Calculated properties

1. YAl3N4 [Cm, monoclinic], Rh_Y, ordered alloy: r²SCAN with HSE06 band edges (remark: less sure for a partly filled d or f shell; the host's gap may be too narrow) transition level above valence band (+2/+1) 1.00 eV, transition level below conduction band (+2/+1) 2.71 eV, transition level above valence band (+1/0) 1.89 eV, transition level below conduction band (+1/0) 1.82 eV, transition level above valence band (0/-1) 2.59 eV, transition level below conduction band (0/-1) 1.12 eV
2. Al_1 on Ir(110): transition-state theory on r²SCAN+rVV10 with PBEsol's prefactor (remark: this method missed its lab check on barriers; the program warned about an electronic state; the slab's magnetism may be an artefact) rate per path of hopping in the easiest direction (25 °C) 1.5e+07 s⁻¹, rate per path of hopping in the easiest direction (100 °C) 1.7e+08 s⁻¹, rate per path of hopping in the easiest direction (250 °C) 2.8e+09 s⁻¹, rate per path of hopping in the easiest direction (400 °C) 1.3e+10 s⁻¹
3. baddeleyite (ZrO2), La_Zr-F_O pair, charge +1, spin 1/2, on the O site with 3 Zr at a mean 2.09 Å, about C1 symmetry, nucleus: F with 2 Zr at 2.10 to 2.25 Å and 1 La at 2.32 Å, part of the defect, 3.11 Å from the atom with the most spin: DD-PBE0 on HSE06 geometries (remark: a lower, rearranged state exists) isotropic ¹⁹F hyperfine coupling a -0.13 MHz, axial ¹⁹F hyperfine coupling b (A∥ = a + 2b) 1.28 MHz, net spin on the atom (in its Voronoi cell) 0.000 electrons
4. hydroxylated β-Ga2O3(010) surface (5.8 terminal OH nm⁻², 5.8 bridging OH nm⁻²), reaction O-InCl2* + H2O → O-InCl(OH)* + HCl (co-reactant's ligand exchange; following O-H* + InCl3 → O-InCl2* + HCl; the grafted In is bonded to one O and two OH of the surface), surface cell area 1.37 nm²: transition-state theory on HSE06-D3(BJ)//r²SCAN+rVV10 (remark: r2SCAN+rVV10 missed its lab check on barriers; the barrier may be largely the molecule's release from another site; the products lie above the transition state) log10 of the rate of crossing the barrier in s⁻¹ (from the gas at 1 Torr, per free site, 100 °C) -3.3, log10 of the rate of crossing the barrier in s⁻¹ (from the gas at 1 Torr, per free site, 200 °C) -2.3, log10 of the rate of crossing the barrier in s⁻¹ (from the gas at 1 Torr, per free site, 300 °C) -1.6, log10 of the rate of crossing the barrier in s⁻¹ (from the gas at 1 Torr, per free site, 400 °C) -1.1, log10 of the rate constant of crossing the barrier in s⁻¹ (from the adsorbed state, 100 °C) -1.6, log10 of the rate constant of crossing the barrier in s⁻¹ (from the adsorbed state, 200 °C) 1.4